DFT results

compound, symmetry, system, method, remark, result
bare C54-TiSi2(001), -, "surface Ti atom (bonded to H and 7 Si, and to C and Al of the adsorbate; 0.1 Å above the adsorbate-free surface's top heavy atom) beside intact adsorbed AlMe2Cl, coverage 0.64 per nm²", r2SCAN on r2SCAN+rVV10 geometries, "the thin slab distorts; the surface is metastable, as it has a lower form; at best metastable, as a reacted form is lower", "Bader charge of Ti (ground state) 1.31 e; Bader charge of Ti (with the core hole, counting its charge) 0.91 e"
diamond cubic Si, Fd-3m, "Au migration by the interstitial mechanism, path: the lowest for long-range travel, charge +1", PBEsol, -, migration barrier 0.05 eV
*CH3C(O)O → *CH2C(O)O + *H over Ir(211), -, -, optB88-vdW//rev-vdW-DF2, not checked against measurements, reaction energy (each species adsorbed separately) 0.32 eV
decomposition of surface-bound Ru(CO)5 to surface-bound Ru(CO)4 and CO on aluminum-terminated RuAl(100), -, -, rev-vdW-DF2, this method puts whole depositions too far uphill, reaction energy (each species adsorbed separately) -0.32 eV
amorphous In-Ga-Zn oxide (In:Ga:Zn = 1:3:2), -, "O atom (neighbours Zn at 1.89 Å (which has 4 O), In at 2.03 Å (6 O), In at 2.18 Å (5 O)), defect-free, quenched sample 1, 1 eV broadening, energy scale calibrated to ZnO's measured peak", r2SCAN with half a core hole, not checked against measurements; a learned potential made the glass, peak cross-section of the O K-edge absorption (1st of 5 peaks) 0.93 Mb; peak cross-section of the O K-edge absorption (2nd of 5 peaks) 0.86 Mb; peak cross-section of the O K-edge absorption (3rd of 5 peaks) 0.76 Mb; peak cross-section of the O K-edge absorption (4th of 5 peaks) 0.96 Mb; peak cross-section of the O K-edge absorption (5th of 5 peaks) 0.41 Mb
YAG (yttrium aluminium garnet), -, "ruthenium replacing aluminum (Ru_Al), substitutional site 16a, coordination number 6 with O ligands, mean bond length at the site 1.92 Å", r2SCAN with HSE06 band edges, such peaks were too low in GaN, emission peak if radiative (hole capture at charge 0) 2.22 eV
"1,2,4-triazole adsorbed on Co(0001), with a full layer of H in fcc hollows", -, "coverage 1.19 per nm², intact", r2SCAN+rVV10, -, net Bader charge on the adsorbate 0.00 e; work function change on adsorption -0.07 eV; magnitude of the adsorbate's Hirshfeld spin moment 0.00 μB
Mo(CO)3 adsorbed on the (110) facet of Mo3Si with Si as the terminating layer, -, -, rev-vdW-DF2, this method missed its lab check, "formation energy (against Mo(s), CH4(g), H2O(g) and H2(g)) 3.93 eV"